First-principles data

CCSD(T)//PBE0-D3(BJ) gives the gas-phase reaction Cu(OiPr) → Cu + OiPr (remark: not checked against measurements; the program warned about an electronic state) a BDE at 298 K of 279.7 kJ/mol.